Calculated properties

Compound; Symmetry; System; Theory; Unit-cell parameter a [Å]; Doped-site bond distance d_avg, averaged over the 6 nearest neighbours [Å]; ΔV_atom/V_atom [%]
nickel germanate; Fd-3m, #227; Sn_Ni center, 25% Sn doping; r²SCAN; 8.491; 2.112; 10.12